Simulation summary

rev-vdW-DF2 gives the AlH₂(acac) surface species on the (0001) facet of Co (acac: acetylacetonate) (remark: some starts fell apart, so it may be short-lived) a smallest bond length between Al of the adsorbate and Co of the surface of 2.39 Å, a smallest bond length between C of the adsorbate and Co of the surface of 2.01 Å, a smallest bond length between O of the adsorbate and Co of the surface of 2.12 Å, a smallest bond length between H of the adsorbate and Co of the surface of 1.57 Å, a longest C-C bond length in the adsorbate of 1.52 Å and a maximum Al-O bond length within the adsorbate of 1.90 Å.